{"formula": "monoclinic Ti₆O₁₁(OH)₂", "sg": "C2/m", "xc": "r2SCAN shifted to the HSE06 gap", "lowest photon energy with direct absorption coefficient α_dir ≥ 1 μm⁻¹ [eV]": 4.63, "theoretical onset–gap separation (E_onset − E_gap) [eV]": 0.02, "lowest photon energy with direct absorption coefficient α_dir ≥ 10 μm⁻¹ [eV]": 4.67, "direct-transition absorption coefficient α(589 nm) [per μm]": 0.00, "ideal PCE at 0.5 μm absorber thickness (direct transitions only) [%]": 0.0}